Simulation summary

MgF2(110) slab, ligand transfer F* + GeCl4 → Cl* + GeFCl3, which hands Cl to a top Mg atom (originally bonded to 5 F), 1.58 nm² cell by r2SCAN+rVV10 => zero-point vibrational energy correction to the adsorption energy before reaction 0 eV
fluorinated α-Al2O3(0001), with 10.2 F per nm², ligand transfer F* + AlCl(CH3)2 → CH3* + AlFCl(CH3), which hands CH3 to a top Al atom (originally bonded to 2 O and 2 F; already with 1 CH3 in place of as many F), 1.37 nm² cell by r2SCAN+rVV10 (remark: the starting surface has a lower form) => zero-point vibrational energy correction to the adsorption energy before reaction 0.05 eV